aluminium nitride (No. 186), B4 structure, tensile axis ∥ [2-1-10], uniaxial stress state by PBEsol (remark: the same calculation in r2SCAN missed its lab check) -> ideal tensile strength (first peak of the true stress) 31.2 GPa